Calculations on Al$_{4}$GaInCdLa (P4mm) with rSCAN yield a density of electronic states g(E) within roughly 0.4 eV on either side of the Fermi level of 0.342 states/eV per atom.